crystal & space group & system & functional & remark & result \\
\hline
MnRh2Al & Fm-3m & (110) surface, 4.2 Å film & MVS & - & workfunction 4.66 eV \\
LaNiAl & #14 & Cd at the Al position (Cd$_{Al}$), sublattice concentration 1/8 & HSE06 & doubtful: it includes the strain energy of another functional's geometry & substitution energy E$_{sub}$ 0.95 eV \\
Co2Ni & I4/mmm & - & r2SCAN & - & total magnetic moment per atom 1.44 Bohr magnetons per atom \\
V$_{3}$Mo$_{3}$Si$_{2}$ & #155 & Sb at the Si position (Sb$_{Si}$), sublattice concentration 1/8 & BEEF-vdW & - & electronic DOS in a window of about ±0.4 eV centered on the Fermi energy 0.535 states/eV per atom \\
(11$\bar{2}$0)-oriented Au$_{3}$In$_{4}$Bi$_{3}$ surface & #156 & film 4.4 angstroms in thickness & PBEsol & - & electronic DOS in a window of about ±0.2 eV centered on the Fermi energy 0.173 states/eV per atom \\
Nb$_{4}$AlC$_{2}$P & #187 & Hg at the Al position (Hg$_{Al}$), sublattice concentration 1/4 & r2SCAN & - & substitution energy E$_{sub}$ 0.73 eV \\
(001)-oriented SrPd$_{4}$In$_{6}$ surface & #121 & film 10.0 angstroms in thickness & r2SCAN+D3(BJ)-ATM & - & calculated VBM–CBM gap 0.00 eV \\
TiOsRuSi & #216 & - & M06-SX & - & calculated VBM–CBM gap 1.05 eV \\
TiNb$_{2}$Mo$_{3}$ & #123 & - & PBEsol & - & electronic DOS in a window of about ±0.4 eV centered on the Fermi energy 1.008 states/eV per atom \\
PbMnBr4 & P2/m & sheet, 3 layers & HSE06+D3 & - & electron affinity (EA) 3.40 eV \\
Sn3Mg2Se2Te3 & Immm & - & HSE06 & - & formation energy from the elements -0.61 eV/atom \\
Ti$_{2}$MoS$_{6}$ & - & freestanding sheet & r2SCAN & - & formation energy from the elements -1.13 eV/atom \\
MgZnTe$_{2}$ & #31 & - & HSE06 & - & cell volume per atom 31.3 Å3/atom \\
MnFe$_{4}$B$_{2}$P & #69 & Cr at the Mn position (Cr$_{Mn}$), sublattice concentration 1/4 & r2SCAN & doubtful & substitution energy E$_{sub}$ 0.45 eV \\
InGaZnO$_{4}$ (IGZO) & #160 & Co at the Ga position (Co$_{Ga}$), sublattice concentration 1/4 & PBEsol+U & - & net μ$_{spin}$ per cell 2 μB; largest on-site spin moment 1.966 μB \\
FeSb2 & Pnnm & - & LDA & doubtful: the average over energy may be far from the value at the Fermi level itself, and can even change the other way & electronic DOS in a window of about ±0.2 eV centered on the Fermi energy 0.524 states/eV per atom \\
(001)-oriented MgIn$_{2}$ surface & #15 & film 20.6 angstroms in thickness & HSE06 & - & electronic DOS in a window of about ±0.2 eV centered on the Fermi energy 0.341 states/eV per atom \\
anti-ThCr2Si2-type La$_{2}$BiO$_{2}$ & - & Nb at the Bi position (Nb$_{Bi}$), sublattice concentration 1/5 & vdW-DF3-opt1 & doubtful: it includes the strain energy of another functional's geometry & substitution energy E$_{sub}$ 5.23 eV \\
NbMo$_{3}$S$_{4}$Se$_{4}$ & #25 & Te at the Se position (Te$_{Se}$) (next to 3 Mo), sublattice concentration 1/8 & rVV10 & - & electronic DOS in a window of about ±0.4 eV centered on the Fermi energy 0.374 states/eV per atom \\
Na$_{3}$LiO$_{4}$ & #8 & - & HSE06 & - & formation energy from the elements -1.13 eV/atom \\
(110)-oriented SrMgLaIn surface & #99 & film 11.1 angstroms in thickness & SevenNet-0 (machine-learned potential) & - & surface energy 0.39 J/m^2 \\
(11$\bar{2}$0)-oriented HfTaNb$_{2}$C$_{4}$ surface & #160 & film 6.3 angstroms in thickness & HSE06 & - & electronic DOS in a window of about ±0.2 eV centered on the Fermi energy 0.292 states/eV per atom \\
Ge$_{2}$SeTe & #26 & - & rev-vdW-DF2 & - & formation energy from the elements -0.14 eV/atom \\
ZrTiN$_{2}$ & #99 & C at the N position (C$_{N}$) (site 3 of 6), sublattice concentration 1/24 & r2SCAN & - & electronic DOS in a window of about ±0.4 eV centered on the Fermi energy 0.388 states/eV per atom \\